LAK on r2SCAN geometries gives an O atom (bonded to 1 In, 1 Ga and 2 Zn; 3.11 Å from the defect) at interstitial H (charge +1; as a hydroxyl; nearest metals Ga at 2.4 Å, Zn at 2.5 Å, In at 2.7 Å, Ga at 2.8 Å and In at 3.1 Å) in amorphous form of InGaZnO₄ (remark: such values missed their lab check; a learned potential made the glass) a quadrupole coupling C_Q of ¹⁷O of 3.42 MHz.